DFT results

formula	symmetry	system	theory	remark	work function [eV]
Ta$_{3}$NbMn$_{2}$ (101)	P4/mmm, no. 123	thickness t = 11.7 Å	OFR2	-	4.00
LaPdAuSn$_{2}$ (010)	P2$_{1}$/m, no. 11	thickness t = 4.6 Å	r2SCAN	-	4.22
ZrCuGa (100)	Pnma, no. 62	thickness t = 12.9 Å	HSE06	-	4.61
YbPdZn	-	slab cut parallel to the (001) plane, ca. 8 Å thick	LDA+SOC	-	3.03
V$_{3}$WAl$_{2}$C$_{2}$ (11-20)	P3m1, no. 156	thickness t = 7.3 Å	HSE06	-	3.84
Pd$_{2}$B (010)	Pnnm, no. 58	thickness t = 12.7 Å	HSEsol	-	4.58
Ir5CoAl4	P4/mmm	(110) surface, 4.2 Å film	HSE06	doubtful	4.94
Au$_{2}$GaSb (110)	I-42d, no. 122	thickness t = 9.6 Å	rMS-RPBEl	doubtful: the cell's symmetry or starting geometry may have kept it from a lower structure	4.52
Y$_{5}$GeTe$_{4}$	-	slab cut parallel to the (001) plane, approx. thickness 9 Å, La instead of the outermost Y	r2SCAN	-	2.83
HfZrS$_{2}$Se$_{2}$	-	Bi$_{\mathrm{Se}}$ (site 1 of 4) in a sheet, site fraction 1/12	r²SCAN+D3(BJ)-ATM	-	5.47
V$_{5}$RuFe$_{4}$ (101)	P4/mmm, no. 123	thickness t = 8.5 Å	r2SCAN	doubtful	4.12
TiPd	-	slab cut parallel to the (010) plane, thickness: approx. 11 Å, indexing: ordered cell, substitution: Pt for outermost Pd	PBEsol	-	4.32
Mg$_{5}$In$_{6}$Al (001)	Immm, no. 71	thickness t = 20.4 Å	PBEsol	-	3.93
Ta$_{2}$Co$_{3}$Si (10-10)	P6$_{3}$/mmc, no. 194	thickness t = 8.3 Å	HSE06	-	4.47
Pd$_{4}$Cu$_{3}$Al$_{2}$ (10-10)	P-3m1, no. 164	thickness t = 10.9 Å	r2SCAN	-	4.54
Zr$_{3}$MnAl$_{3}$Si$_{2}$ (10-10)	P-62m, no. 189	thickness t = 17.0 Å	PBEsol	-	3.69
HfAuAl (11-20)	P-6m2, no. 187	thickness t = 8.8 Å	LDA+SOC	-	4.77
La$_{2}$Pt$_{3}$NiIn$_{2}$ (11-20)	P3m1, no. 156	thickness t = 4.6 Å	HISS	-	3.29
HfZrBi	I4mm	(110) surface, 13.2 Å film	r²SCAN+SOC	-	3.79
Mg$_{3}$PdIn	-	slab cut parallel to the (001) plane, roughly 9 angstroms thick, using the ordered phase's crystallographic axes	WC	-	4.01
SrAu$_{2}$ZnSn (100)	I-4m2, no. 119	thickness t = 6.6 Å	PBEsol	-	3.85
VP$_{4}$	-	slab cut parallel to the (001) plane, approx. thickness 8 Å, As instead of the outermost P	LDA	-	5.21
Sc3Ir2Zn	P4/mmm	(110) surface, 9.0 Å film	PBEsol	-	3.96
CoNi$_{2}$Se$_{4}$ (010)	C2/m, no. 12	thickness t = 5.4 Å	r2SCAN	-	5.23
BaPtAl$_{2}$ (11-20)	R3m, no. 160	thickness t = 4.4 Å	r2SCAN	-	3.12
Co2ZnSn4	R-3m	(10-11) surface, 7.2 Å film	optPBE-vdW	-	4.50
La3P2	R-3m	(11-20) surface, 6.2 Å film	PBEsol	-	2.89
Fe$_{10}$Si (100)	C2/m, no. 12	thickness t = 9.9 Å	HSE06	-	3.85
Ta$_{2}$Pt$_{4}$Ni$_{3}$ (001)	C2/m, no. 12	thickness t = 15.1 Å	HISS	-	4.71
Au$_{8}$CuGe$_{2}$ (010)	C2/m, no. 12	thickness t = 16.0 Å	PBEsol	-	4.91
CaAuZn3	Cmcm	(110) surface, 15.3 Å film	LDA	-	3.68
Zr$_{2}$Sn	-	slab cut parallel to the (100) plane, approx. thickness 8 Å, Pb instead of the outermost Sn	WC	-	3.84